Bi interstitial in a-W₂C (initially placed in the largest voids and relaxed, averaged over sites) was studied in r2SCAN (remark: not checked against measurements; a learned potential made the glass; an estimate, as the glass settled further at some sites), where its solution energy (against bulk Bi) equals 4.31 eV.